Computed values

atomic boron adsorbed as a layer on Co(0001), surface cell area 0.85 nm² / r2SCAN+rVV10//rev-vdW-DF2 (remark: not checked against measurements; the surface itself rearranges; at best metastable in rev-vdW-DF2; lies above a mixture of thinner and denser layers in rev-vdW-DF2; its magnetic state may differ from rev-vdW-DF2's; may be far too high, as forms that rebuild the surface were set aside) / mean formation energy per adsorbate (11.8 per nm², against BH3(g) and H2(g)) -0.86 eV